Calculated properties

intermetallic MnFe₃Ni₃ (space group #160); SevenNet-0 (machine-learned potential); formation energy per atom: -0.04 eV atom⁻¹
Ga2GeTe (space group Aem2); MACE-MPA-0 (machine-learned potential); formation energy per atom: -0.16 eV atom⁻¹
MgPb5Se6 (space group R32); r2SCAN; formation energy per atom: -0.67 eV atom⁻¹
CaNiN (space group P42/mmc); r2SCAN; formation energy per atom: -0.76 eV atom⁻¹
intermetallic Sc₃Pd₂Al₄ (space group #174); PBEsol; formation energy per atom: -0.76 eV atom⁻¹
TiSe (space group P63/mmc); r2SCAN; formation energy per atom: -1.22 eV atom⁻¹ [measured: TiSe (phase not stated): formation enthalpy = -222 kJ/mol (298.15 K, provisional value, uncertainty 42 kJ/mol, phase homogeneity range uncertain, calorimetry)]
manganese aluminum germanide MnAl₆Ge₂ (space group #189); r2SCAN; formation energy per atom: 0.02 eV atom⁻¹
intermetallic ScPtAuCu (space group #47); optB88-vdW (remark: doubtful: it includes the strain energy of another functional's geometry); formation energy per atom: -0.62 eV atom⁻¹